Computed values

[PBE+U] CdMnHf2O6 [Pmc21, orthorhombic]: mean atomic volume = 12.4 A^3/atom
[PET-OMat-S (machine-learned potential)] CsCuI3 [P63/mmc, hexagonal] (remark: without LO-TO splitting): highest phonon wavenumber at q = 0 (without LO–TO splitting) = 118 cm-1
[PBE+D3(BJ)] dibismuth tritelluride (Bi2Te3), sheet: electron effective mass m* = 0.09 m_0
[SevenNet-0 (machine-learned potential)] Li2NbOsO6 [R3, rhombohedral]: lowest Γ-point phonon frequency excluding acoustic modes (imaginary reported as negative) = 138.6 cm-1
[r²SCAN] Ta2VN3 [P-6m2, hexagonal] (remark: doubtful): near-Fermi-level density of states (DOS, window half-width ≈ 0.2 eV) = 0.053 states/eV per atom
[PBE+D2] body-centered cubic elemental tin (remark: doubtful): energy relative to the Pm-3m phase = -65.06 meV/atom
[r²SCAN] LiBiTeO6 [Imma]: mean atomic volume = 15.4 A^3/atom
[PBEsol] Mn2Co3Ni3 [P-4m2, tetragonal], under uniaxial strain of +2% in the [001] direction: near-Fermi-level density of states (DOS, window half-width ≈ 0.2 eV) = 1.487 states/eV per atom, spin polarization ratio near the Fermi energy = 14.65 %, largest local magnetic moment (spin contribution) = 2.744 Bohr magnetons